First-principles data

ZnAl (P4/nmm, tetragonal) by HLE17 (remark: doubtful) -> density of states within about 0.4 eV of the Fermi energy 0.359 states/eV per atom
Mg4In2N (I41/amd), neutral In vacancy, 28-atom cell by WC -> density of states within about 0.4 eV of the Fermi energy 0.242 states/eV per atom
TaNbMo2S8 (Pmm2, orthorhombic), iron at the niobium position, 1/4 substitution by vdW-DF-cx -> density of states within about 0.4 eV of the Fermi energy 0.251 states/eV per atom
LaZn2GaGe (P4/nmm, tetragonal), neutral germanium-site vacancy, 40 atoms per supercell by MVS -> density of states within about 0.4 eV of the Fermi energy 0.242 states/eV per atom
Ag2Cu2Al (P3m1) by rev-vdW-DF2 -> density of states within about 0.4 eV of the Fermi energy 0.291 states/eV per atom
CdPtRh2O6 (Cmmm, orthorhombic), neutral rhodium-site vacancy, 30 atoms per supercell by r²SCAN -> density of states within about 0.4 eV of the Fermi energy 0.677 states/eV per atom
Ti2Nb4CN5 (P1, triclinic) by r²SCAN -> density of states within about 0.4 eV of the Fermi energy 0.420 states/eV per atom
RhPt5 (P4/mmm, tetragonal), copper at the platinum position (site 3 of 3), 1/45 substitution by r2SCAN+SOC -> density of states within about 0.4 eV of the Fermi energy 1.365 states/eV per atom
iron hemiboride (I4/mcm, tetragonal), ruthenium at the iron position, 1/16 substitution by r2SCAN-L -> density of states within about 0.4 eV of the Fermi energy 0.671 states/eV per atom, spin polarization near the Fermi level -19.05 %, M_tot per cell 29.67 Bohr magnetons, highest spin moment of any atom 2.106 Bohr magnetons
ThCr2Si2-type LaCo2Si2, neutral silicon-on-cobalt antisite, 25 atoms per supercell by SCAN -> density of states within about 0.4 eV of the Fermi energy 0.601 states/eV per atom
HfCoGe (P4/nmm, tetragonal), silicon at the germanium position, 1/8 substitution by SCAN -> density of states within about 0.4 eV of the Fermi energy 0.583 states/eV per atom
Y2TaPd9 (P4/mmm, tetragonal), neutral palladium-site vacancy (site 4 of 4), 24 atoms per supercell by HSE06 -> density of states within about 0.4 eV of the Fermi energy 0.148 states/eV per atom
Ag2Zn5Al (I4/mmm, tetragonal) by r²SCAN -> density of states within about 0.4 eV of the Fermi energy 0.277 states/eV per atom
YCuIn5 (P4/mmm, tetragonal), neutral indium-on-copper antisite, 28 atoms per supercell by r²SCAN -> density of states within about 0.4 eV of the Fermi energy 0.356 states/eV per atom
HfTiTe3Se (P1) by rev-vdW-DF2 -> density of states within about 0.4 eV of the Fermi energy 0.427 states/eV per atom
body-centered cubic elemental tantalum, substitutional yttrium atom, dopant: Y, 1.85% by HSE06 -> density of states within about 0.4 eV of the Fermi energy 1.087 states/eV per atom